Simulation summary

Compound & System & Method & Net spin on all the Hf atoms [electrons] & Net spin on all the La atoms [electrons] & Net spin on all the O atoms [electrons] \\
\hline
monoclinic HfO₂ & substitutional lanthanum on the hafnium site, 0 charge state, S = 1/2, symmetry close to C1 & DD-PBE0 on HSE06 geometries & -0.03 & 0.02 & 1.00 \\